First-principles data

TiN(100)/MgV2O6(201)
functional: r2SCAN+rVV10 with HSE06 band edges
remark: this method failed a lab check: a barrier's change between two metals on one substrate
Schottky barrier to the conduction band: 0.45 eV
Schottky barrier to the valence band: 3.53 eV

FePd on amorphous SiO2
functional: r2SCAN with HSE06 band edges
remark: a learned potential made the glass; doubtful
Schottky barrier to the valence band: 4.758 eV